{"compound": "orthorhombic Ta3B4", "space_group": "Immm, #71", "system": "substitutional Pd on the Ta site (Pd_Ta) (7-fold site), site fraction 1/15", "method": "OFR2", "density of states within about 0.4 eV of the Fermi level [states/eV per atom]": 0.259}
{"compound": "monoclinic Ga3Al3NAs5", "space_group": "Pm, #6", "system": "neutral Ga antisite on the Al site (Ga_Al) (next to 1 N), 24-atom supercell", "method": "r²SCAN-L", "density of states within about 0.4 eV of the Fermi level [states/eV per atom]": 0.025}